Within r²SCAN, the (0001) surface of CoRu7 (P-6m2) (ending in CoRu3 over 4 Ru) is found to have a work function of 4.90 eV.

the Ti5Si(01-12) surface (No. 155) (terminated by Ti over Ti and Ti) was studied in r²SCAN, where its work function equals 3.68 eV.

Within r²SCAN, the (10-10) surface of YPdIn (P-62m) (ending in In over Pd) is found to have a work function of 4.23 eV.

Within r²SCAN, the LaIr3Ge2(11-21) surface (No. 191) (terminated by Ir over LaIr2Ge2) is found to have a work function of 4.40 eV.